AuBiOSe (space group P4/nmm)
functional: r2SCAN+D3(BJ)
ρ: 11.14 g/cm^3
mean nearest-neighbor separation: 2.566 Å
a-axis lattice constant: 3.937 Å
unit-cell edge length c: 9.637 Å
mean distance d_avg of the 8 nearest atoms from the Au site: 2.798 Å

KSiH3 (space group P21/m)
functional: HSE06
calculated smallest direct gap: 3.057 eV

hcp Ca (space group P63/mmc)
functional: MEAM (force field)
total energy with respect to the face-centered cubic phase: 5.02 meV/atom

MgTiPtIr (space group F-43m)
functional: r2SCAN+SOC
density of states within about 0.2 eV of the Fermi energy: 0.651 states/eV per atom
avg. Fermi velocity vF: 4.108 10⁵ m/s